wurtzite GeSi | DFT-PBE | calculated E_g^dir: 0.452 eV
Br6Cs2PbZn in Pmm2 | HSE06@PBE | calculated E_g^dir: 2.533 eV
rutile SnO2 in P42/mnm, +0.8% uniaxial strain along [001] | DFT-HSE06 | calculated E_g^dir: 2.775 eV [experiment: unstrained SnO2 (P42/mnm): band gap = 3.5 eV (approximate)]
GaO3Sc in Pnma | HSE03 | calculated E_g^dir: 5.868 eV